Computed values

orthorhombic ZnGa2SnN4 in Pmm2 was studied in r2SCAN (remark: doubtful: the gap is so narrow that the bands may be inverted), where its conduction-band effective mass equals 0.08 m_0.
triclinic ordered Cd0.5Zn0.5I1.5Br0.5 in P1 was studied in r²SCAN+D3(BJ), where its conduction-band effective mass equals 0.40 m_0.